First-principles data

rVV10 predicts that CaReBr₅Cl (P1, No. 1) (at the lattice parameters of CaMnBr₅Cl) has a wavenumber of the lowest-lying optical phonon at the Brillouin zone centre (negative if imaginary) of 26.91 cm-1. rVV10 gives hafnium tungstate (P3̄m1, No. 164) ((0001) plane strained biaxially by +1.6%) (remark: doubtful: it relaxed to a cell whose proportions differ from the given one's by over 8%) a wavenumber of the lowest-lying optical phonon at the Brillouin zone centre (negative if imaginary) of 56.47 cm-1. rev-vdW-DF2 gives Ba₂Sb (Fm3̄m, No. 225) a wavenumber of the lowest-lying optical phonon at the Brillouin zone centre (negative if imaginary) of 77.23 cm-1. PET-OMAD-S (machine-learned potential) predicts that In₅P₂As₂Sb (Cm, No. 8) (+1.6% uniaxial deformation along [100]) has a wavenumber of the lowest-lying optical phonon at the Brillouin zone centre (negative if imaginary) of 40.35 cm-1. DFT (r2SCAN) gives Zn₂Ge₂Bi₃As (C2, No. 5) (at the lattice parameters of Zn₂Sn₂Bi₃As) a wavenumber of the lowest-lying optical phonon at the Brillouin zone centre (negative if imaginary) of 43.97 cm-1. MACE-MPA-0+D3(BJ) (machine-learned potential) predicts that AlSbSiSe (P3m1) has a wavenumber of the lowest-lying optical phonon at the Brillouin zone centre (negative if imaginary) of 53.10 cm-1. CHGNet 0.3.0 (machine-learned potential) gives tantalum disilicide (Cmcm, No. 63) (at the lattice parameters of HfSi₂) a wavenumber of the lowest-lying optical phonon at the Brillouin zone centre (negative if imaginary) of 62.64 cm-1. hybrid DFT (HSE06) predicts that ZrCu₂Ga (Fm3̄m, No. 225) (ε = -2.25% along [111], all other strain components zero) has a wavenumber of the lowest-lying optical phonon at the Brillouin zone centre (negative if imaginary) of 146.1 cm-1. DFT-PBEsol predicts that Ti3Zn2Ga (P4/mmm) (-0.75% biaxial strain in the (001) plane) has a wavenumber of the lowest-lying optical phonon at the Brillouin zone centre (negative if imaginary) of 107.3 cm-1. HSE06+D3 gives monoclinic nitrogen(IV) oxide (at a pressure of 2 GPa) a wavenumber of the lowest-lying optical phonon at the Brillouin zone centre (negative if imaginary) of 60.07 cm-1. DFT (LDA) predicts that 1T-silicon ditelluride (P3̄m1, No. 164) ((0001) plane strained biaxially by +1.2%) has a wavenumber of the lowest-lying optical phonon at the Brillouin zone centre (negative if imaginary) of 84.19 cm-1. GFN1-xTB (tight binding) predicts that Al4P3Sb (P3m1) (on the lattice of Ga4P3Sb) has a wavenumber of the lowest-lying optical phonon at the Brillouin zone centre (negative if imaginary) of 38.86 cm-1.